First-principles data

A P atom (bonded to 4 Ta of the surface) of reacted PH3 (split into P (on Ta) and 3 × H (on Ta)) on bare Ta(110) (coverage 0.81 per nm²) was studied in r2SCAN+rVV10 (remark: other products may be lower), where its length of the shortest bond from phosphorus to surface tantalum equals 2.43 angstrom, its distance from P to the farthest surface Ta atom bonded to it equals 2.93 angstrom and its vertical distance above the highest heavy atom of the adsorbate-free surface equals 1.7 angstrom.